Computed values

the reaction MoOBr2* → MoBr2* + O* on Si-terminated Mo3Si(110)
functional: rev-vdW-DF2
remark: this method missed its lab check
activation energy from the adsorbed reactant: 0.60 eV

amorphous In-Ga-Zn oxide (In:Ga:Zn = 2:2:1), O atom (bonded to 4 In; to 3 In without the defect; 2.91 Å from the defect) at interstitial H (charge -1; as H on metal; nearest metals In at 1.9 Å, In at 1.9 Å, Zn at 3.0 Å, Ga at 3.3 Å and In at 3.4 Å)
functional: HSE06 on r2SCAN geometries
remark: such values missed their lab check; a learned potential made the glass; usually not the lowest form at this charge
oxygen-17 quadrupolar coupling C_Q: 4.03 MHz

CH₃CH(CH₂)NC(CH₃)NCH(CH₃)CH₃ on Al/Co-terminated CoAl(110)
functional: r2SCAN+rVV10//rev-vdW-DF2
remark: the same calculation in rev-vdW-DF2 missed its lab check; the slab's lower magnetic state isn't used
ΔE_f (vs. CH₄(g), NH₃(g), H₂(g)): 5.73 eV

polar orthorhombic (Pca21) Hf0.5Zr0.5O2 with La on 6.25% of the cation sites and compensating vacancies on 1.56% of the O sites, (111) film at -1% biaxial strain, one quasi-random Hf15Zr15La2O63 cell, single domain, axis 1 the long one and 3 along the polarization as counted from fluorite
functional: LDA
remark: not checked against measurements
elastic stiffness coefficient c44 (Voigt notation): 88 GPa
elastic stiffness coefficient c55 (Voigt notation): 87 GPa
elastic stiffness coefficient c66 (Voigt notation): 120 GPa

otherwise hydrogen-terminated Ge(001) 2x1 surface, reaction Si2H6(g) → SiH3* + SiH3* (dissociative adsorption; SiH3 goes to the Ge atom and SiH3 to the Si atom) at the two atoms of one dimer (bare Ge and bare Si), 2.56 nm² cell
functional: r2SCAN+rVV10
remark: not checked against measurements
binding energy before reaction (negative if bound): -0.53 eV
reaction energy from separated reactants to product: -2.35 eV

polar orthorhombic (Pca21) ZrO2 with In on 6.25% of the cation sites and compensating vacancies on 1.56% of the O sites, (001) film at -2% biaxial strain, one quasi-random Zr30In2O63 cell, single domain, axis 1 the long one and 3 along the polarization as counted from fluorite
functional: LDA
remark: not checked against measurements; functionals disagree widely
piezoelectric tensor element e33: -0.93 C/m²

transformation of surface-bound Ti(NH)Cl into surface-bound Ti(HCl)N on the nitrogen/titanium-terminated (100) face of TiN
functional: harmonic transition-state theory on optB88-vdW//rev-vdW-DF2
remark: the same calculation in rev-vdW-DF2 missed its lab check on barriers; probably too high; no saddle, and the path may rise further; a reactant or product has no intact minimum
200 °C forward rate constant, log10(k/s⁻¹): -17.2
300 °C forward rate constant, log10(k/s⁻¹): -11.7
400 °C forward rate constant, log10(k/s⁻¹): -7.8

aqueous conversion of [Cu(C3H2O4)2(H2O)]²⁻ (square pyramidal, doublet, ligand bound by 4 carboxyl O) to [Cu(C3H2O4)2(H2O)2]²⁻ (square pyramidal, doublet, ligand bound by 3 carboxyl O), balanced by liquid water; ligand, in any protonation state: malonate
functional: r2SCAN-D4/SMD//B3LYP-D4 with no outer waters
remark: not checked against measurements
standard-state Gibbs free energy change (25 °C): 19.8 kJ mol⁻¹